First-principles data

N diffusion along the coincidence interface between Rh (111) and the O-terminated (0001) face of α-quartz SiO2, 13:4 coincidence cell, rotation angle 13.9°, SiO2 strained by -1.5% and -1.5%; r2SCAN (remark: this method missed its lab check; an idealized interface; some host atoms leave their sites in the lowest form); energy of the interstitial N above the most stable state of N there: 0.00 eV